Calculated properties

bare amorphous InGaZnO4, Cl atom (in ClMoO2; bonded to Mo) of reacted MoO2Cl2 (split into ClMoO2 (on Ga and O) and Cl (on Zn)), coverage 0.86 per nm²
functional: r²SCAN on r²SCAN+rVV10 geometries
remark: one small patch, and a learned potential made the glass; other products may be lower
ground-state Bader charge of Cl: -0.43 e
Bader charge on Cl in the core-hole state, including the charge of the hole: 0.14 e
number of electrons gained by the adsorbate on core-hole formation from Bader analysis, which overestimates the charge transfer: 0.25

one Ca atom on substrate-free monolayer 1H-WS$_2$ with a W-centred vacancy including three of its first-shell S atoms (cut from the top face), relaxed adsorption geometry, approach from above, periodic sheet of 77 atoms
functional: r²SCAN+rVV10
HOMO energy relative to the vacuum level on the atom's side: -5.39 eV
absolute LUMO level on the vacuum scale, atom side: -4.75 eV

amorphous In-Ga mixed oxide with a molar In-to-Ga ratio of 3:1, O atom (of a hydroxyl; neighbours Ga at 1.92 Å (which has 5 O), In at 2.14 Å (6 O), In at 2.25 Å (6 O); H at 1.021 Å; 1.02 Å from the defect) at interstitial H (charge +1; as a hydroxyl; nearest metals Ga at 2.4 Å, In at 2.5 Å, Ga at 2.5 Å, In at 2.5 Å and In at 2.6 Å)
functional: r²SCAN with half a core hole
remark: such values missed their lab check; a learned potential made the glass; the structure isn't a minimum in HSE06
E$_{onset}$(with defect) − E$_{onset}$(without defect) for the same atom's O K-edge absorption: 2.05 eV
centre-of-gravity shift of the O K-edge absorption spectrum with respect to the same atom in the defect-free cell: 1.31 eV

the Σ85 (920)[001] symmetric tilt grain boundary in fcc Cu
functional: LAK + Landauer transport
remark: the same calculation in r2SCAN missed its lab check
resistance–area product (RA): 0.126 fΩ m²
mean electron reflection probability: 12.4 %
Landauer G/A: 0.9897 ×10¹⁵ S/m²

antifluorite diiridium phosphide
functional: r²SCAN + spin-orbit coupling
remark: not checked against measurements; the lattice has imaginary phonons at 295 K in one or more functionals
squared intraband plasma frequency in energy units, ħ²ω_p²: 54.6 eV²

gaseous pyrazine
functional: B2GP-PLYP-D3(BJ)//ωB97X-D3(BJ)
remark: more diffuse functions might bind the anion more; the ion is at best metastable
AEA: -0.08 eV

otherwise H-saturated Si(110), reaction SiH4(g) → SiH3* + H* (dissociative adsorption) at two bonded surface atoms (bare Ge and bare Ge), 1.25 nm² surface cell
functional: r²SCAN+rVV10
d(Si–Ge) at the TS (bond formed): 2.82 angstrom
d(H–Ge) at the TS (bond formed): 1.65 angstrom
transition-state interatomic distance of the Si–H bond broken in the reaction: 1.80 angstrom
lower bound on the imaginary vibrational wavenumber of the transition state: 305 cm^-1

CH$_3$OH* → CH$_3$O* + H* on EtCp-precovered Ru(0001) (1.3 EtCp/nm²), surface cell area 1.59 nm²
functional: r²SCAN+rVV10//rev-vdW-DF2
remark: the same calculation in rev-vdW-DF2 missed its lab check on clean surfaces' barriers; the clean surface's cell may differ in width
transition-state energy relative to that on the clean surface, both referenced to the gas phase: -0.12 eV

SiFI₃ adsorbed on the Si-terminated CoSi₂(111) surface
functional: RPBE//rev-vdW-DF2
remark: the same calculation in rev-vdW-DF2 missed its lab check
adsorbate binding energy (negative = attractive): 0.32 eV
formation energy with HF(g), SiH$_4$(g), HI(g) and H$_2$(g) as reference species: -2.50 eV

amorphous In-Ga-Zn-O (In:Ga:Zn = 5:1:3), In atom (with a share of the trapped electrons; neighbours O at 2.15, 2.17, 2.19 and 2.36 Å; nearest metal In at 3.11 Å; 3.06 Å from the defect) at interstitial H (charge -1; as a hydroxyl; nearest metals Zn at 2.4 Å, In at 2.6 Å, In at 2.7 Å, In at 2.7 Å and In at 2.8 Å)
functional: r²SCAN
remark: such values missed their lab check, which had only other elements; a learned potential made the glass; it may ionize in a larger cell; metals trap two of the electrons, and in HSE06 such forms are almost never as stable as charge +1; the sign means little, as η is near 1
quadrupole coupling constant C_Q of ¹¹⁵In: 145 MHz
asymmetry parameter η of the electric field gradient tensor: 0.92

wurtzite zinc(II) oxide (space group #186), Al–vacancy complex (Al$_{Zn}$–Va$_{Zn}$), energetically preferred configuration in each charge state
functional: HSE
remark: not checked against measurements
defect level E(0/-1) − E$_v$, hydrostatic strain with ΔV/V₀ = -1.5%: 0.809 eV
defect level E(0/-1) − E$_v$, hydrostatic strain with ΔV/V₀ = +1.5%: 0.860 eV
ε(0/-1) − E$_{VBM}$ at -2% biaxial (001) strain: 0.803 eV
ε(0/-1) − E$_{VBM}$ at +2% biaxial (001) strain: 0.862 eV
(0/-1) charge transition level above the VBM at -1% strain under uniaxial stress along [100], most favorable defect orientation: 0.818 eV
(0/-1) charge transition level above the VBM at +1% strain under uniaxial stress along [100], most favorable defect orientation: 0.825 eV

gaseous ZrCl2I⁺, singlet, cation of: dichloroiodozirconium
functional: ωB97X-D3(BJ)
zero-point vibrational energy: 0.094 eV